DFT results

When the germanium–vacancy complex (Ge_Al–v_N) in AlN (charge -3, spin 1/2, about Cs symmetry, nucleus: Al with 3 N at 1.90 to 1.93 Å and 1 Ge at 2.34 Å, 2.34 Å from the atom with the most spin, mean of 2 alike) is calculated with HSE06, the ²⁷Al C_Q is -5.24 MHz, the quadrupolar asymmetry parameter η_Q is 0.83, the spin-up minus spin-down electron count in the atom's Voronoi cell is 0.109 electrons, the site-projected net spin of s character (PAW sphere) is 0.011 electrons, the integrated p spin density inside the atomic PAW sphere is 0.020 electrons and the atomic d spin population ρ_d (PAW sphere) is 0.006 electrons. When the hafnium–vacancy complex (Hf_Al–v_Al) in theta-Al2O3 (C2/m, #12) (charge 0, spin 1, on the Al site with 4 O at a mean 1.77 Å and the Al site with 4 O at a mean 1.77 Å, about Cs symmetry, nucleus: Al with 4 O at 1.75 to 1.79 Å, 3.19 Å from the atom with the most spin, mean of 2 alike) is calculated with PBEsol on HSE06 geometries (remark: the ground state is unsure), the ²⁷Al C_Q is 5.40 MHz and the spin-up minus spin-down electron count in the atom's Voronoi cell is 0.000 electrons.